Simulation summary

crystal	symmetry	method	splitting of the top two valence bands [eV]
Cl6 I1 Rb1	C2/c, No. 15	r²SCAN+rVV10	0.16